{"formula": "Mn₂NiZn", "sg": "P4/mmm", "case": "(110)-oriented surface, 4.1 Å thick film", "xc": "PBE", "vacuum work function [eV]": 4.1}
{"formula": "AgCuSn", "sg": "I4/mmm", "case": "(001)-oriented surface, 12.8 Å thick film", "xc": "PBEsol", "vacuum work function [eV]": 4.3}
{"formula": "Mo", "case": "slab model of the (001) surface, approx. thickness 11 Å, W instead of the outermost Mo", "xc": "PBEsol", "vacuum work function [eV]": 4.3}
{"formula": "HfTiNi₂Sn₂", "sg": "Pmn2₁", "case": "(110)-oriented surface, 7.6 Å thick film", "xc": "PBE", "vacuum work function [eV]": 4.0}
{"formula": "Nb₄CN", "sg": "P2₁/m", "case": "(010)-oriented surface, 6.2 Å thick film", "xc": "PBEsol", "vacuum work function [eV]": 3.5}
{"formula": "AuGa2", "sg": "Fm-3m", "case": "(111) surface, 3.6 Å film", "xc": "PBE+D3(BJ)", "vacuum work function [eV]": 4.2}
{"formula": "WTiO₄", "sg": "Cmmm", "case": "(010)-oriented surface, 13.7 Å thick film", "xc": "optB88-vdW", "vacuum work function [eV]": 5.0}
{"formula": "Nb₂V₂CN₃", "sg": "Imm2", "case": "(100)-oriented surface, 7.2 Å thick film", "xc": "r2SCAN", "vacuum work function [eV]": 4.2}